Simulation summary

The band of the Sn-H stretch of SnH3 bonded to Si (one mode per cell) at the reacting site after the step SnH4(g) → SnH3* + H* (at two bonded surface atoms (bare Si and bare Si)) on otherwise H-passivated (110) surface of Si (lateral cell size 1.3 nm²) was studied in PBEsol (remark: not checked against measurements; the product may have lower forms; rough, from few k-points), where its infrared intensity (per cell, summed over both in-plane directions) equals 370 km/mol.

An O atom (bonded to 2 In and 1 Ga at 1.84 to 2.12 Å) in amorphous multicomponent oxide with In, Ga and Zn cations in a mole ratio of 10:1:1 (pristine, quenched model 5) was studied in r²SCAN with semicore states (remark: such values missed their lab check; a learned potential made the glass), where its quadrupole coupling C_Q of ¹⁷O equals 5.33 MHz.